Simulation summary

* AlN(0001) with 0.75 ML OH and 0.25 ML H2O on the top-layer Al atoms, band of the O-H stretch of hydrogen-bonded OH2 bonded to Al (the 6th highest in wavenumber of 6 such; one mode per cell), cell area 1.0 nm²: r2SCAN+rVV10 (remark: the slab has an unscreened polarization field) d_avg of the bonds involved in the stretching mode 1.032 Å, H···O hydrogen-bond length 1.59 Å
* Fe_5 on graphene, non-reacted adsorption configuration: PBEsol (remark: the same calculation in r2SCAN+rVV10 missed its lab check) energy of the heaped or upright form less the flat-lying form -1.22 eV